Calculated properties

(2×1)-reconstructed Si(100) surface with one H per dimer atom, to which 1.7 HCl per nm² are then added, recoil ejection of H from the surface, T = 0 K, cell area A = 1.18 nm², E$_{recoil}$ = 3.701 eV, outward and ⊥ surface, H bound to 1 surface Si, height −0.56 Å relative to the topmost atom, single trajectory
functional: r2SCAN molecular dynamics
H rise (t = 2.14 fs): 0.53 Å
H rise (t = 4.95 fs): 1.05 Å
H rise (t = 9.2 fs): 1.56 Å
H rise (t = 15.3 fs): 2.05 Å

surface reaction SiH$_{4}$(ads) + F(ads) → SiH$_{3}$(ads) + HF(ads) on Ru(0001) bearing 11.8 preadsorbed F per nm², slab area 1.02 × 10⁻¹⁴ cm² per cell
functional: RPBE//rev-vdW-DF2
remark: an adsorbed state may be short-lived; the barrier may be too high, as the path starts above the reactants' lowest state; only an estimate, as no saddle converged
reverse activation barrier from the separately adsorbed products: 2.97 eV

pristine (010) facet of β-phase Ga$_{2}$O$_{3}$, Hf atom (bonded to 4 Cl, and to 2 O of the surface) of intact adsorbed HfCl4, at a coverage of 0.73/nm²
functional: HSE06 ΔSCF on r2SCAN+rVV10 geometries
remark: its lab check passed, but had no case like this; the surface is metastable, as it has a lower form; its calibration, in a metal, may not carry over; at best metastable, as a reacted form is lower; a bond of the surface opens; less sure for a transition metal in a compound
E$_{B}$(Hf 4f7/2) (adsorbate-free surface E$_{vac}$ = 0, calibrated to one experimental line): 23.11 eV

gaseous RuCl2(NH2), name: amidodichlororuthenium
functional: binary-encounter-Bethe (BEB) theory on G0W0 levels//ωB97X-D3(BJ)
remark: not checked against measurements
maximum of the total ionization cross section σ$_{ion}$(E) for electron collisions: 15.9 Å²
position of the maximum in the electron ionisation cross-section: 72 eV

a 6-atom Sn cluster on W(110), with half a layer of O in threefold hollows (2×1), unreacted with the surface
functional: PBEsol
remark: the same calculation in r2SCAN+rVV10 missed its lab check; the flat form isn't level
energy change on going from the flat-lying to the heaped or upright form: 0.70 eV

H_i in a-Ga-Zn-O (Ga:Zn = 5:1), number of atoms: 174, sample index: 5
functional: HSE06 + transition-state theory with r2SCAN prefactors
remark: a learned potential made the glass; the activation energy is too high, to judge by measurements
base-10 logarithm of the diffusivity prefactor D$_{0}$ in cm²/s in the +1 charge state, 100–400 °C: -1.8

the reaction Cu(iPr-amd)* + H* → Cu* + HiPr-amd* on Al/Cu-terminated θ-CuAl2(101), HiPr-amd: N,N'-diisopropylacetamidine, iPr-amd: N,N'-diisopropylacetamidinate
functional: rev-vdW-DF2
breaking Cu-N bond distance at the TS: 2.15 Å
N-H separation at the saddle point for the nascent bond: 1.46 Å
imaginary frequency of the transition state (magnitude, rigid slab): 1175 cm^-1
net adsorbate charge at the transition state from Bader analysis: -1.33 e
E$_{ZPE}$(TS) − E$_{ZPE}$(IS): -0.06 eV

MgF$_{2}$ surface with (110) orientation, reaction Mg(NH2)* + F* + NH3(g) → Mg(NH2)2* + HF(g) at a top Mg atom (originally bonded to 5 F), periodic surface cell, 1.58 nm² in area
functional: HSE06-D3(BJ)//r2SCAN+rVV10
remark: not checked against measurements; a state may be metastable
energy of reaction for ligand uptake: 1.72 eV